Within HSE06+D3, C6H4Br2S (space group P21/c) (remark: doubtful) is found to have an effective mass of electrons of 4.41 m_0.
monoclinic C₈H₄As₂ (space group No. 14) was studied in r2SCAN+D3(BJ), where its effective mass of electrons equals 1.33 m_0.
Within r2SCAN+D3(BJ), 1T-hafnium disulfide (space group No. 164) (+1% uniaxial strain parallel to [0001]) is found to have an effective mass of electrons of 0.61 m_0.
orthorhombic carbon dioxide (space group No. 62) (under 1.5 GPa) was studied in LDA, where its effective mass of electrons equals 0.98 m_0.